At the SevenNet-l3i5 (machine-learned potential) level, Ca4RhIn3 (Pmm2) shows a Voigt–Reuss–Hill shear modulus of 11.78 GPa, a polycrystalline Young's modulus (Hill) of 31.60 GPa, a Poisson's ratio from the Hill-averaged bulk and shear moduli of 0.341, a polycrystalline longitudinal elastic wave velocity v$_l$ of 3.314 km s⁻¹, an isotropic aggregate V$_S$ of 1.629 km s⁻¹ and an elastic Debye temperature θ$_D$ of 178.5 K.